Computed values

Crystal; Symmetry; Theory; Remark; ΔE_mix vs. Im3̄m Nb and Im3̄m Au [meV atom⁻¹]
NbAu intermetallic; Pm3̄m; r²SCAN; doubtful: it includes the strain energy of another functional's geometry; 118.0